Q: What does r2SCAN meta-GGA give for TaFeGe (Pnma)?
A: The volumetric mass density is 11.80 g/cm³, the formation energy with respect to competing phases is -19 meV per atom, the cohesive energy is 5.75 eV/atom and the electronic density of states at the Fermi level N(EF) is 0.44 per eV per atom.